Simulation summary

With PET-MAD-S 1.6 (machine-learned potential), we obtain for Sc4Te3Se in C2/m a formation energy of -1.44 eV per atom.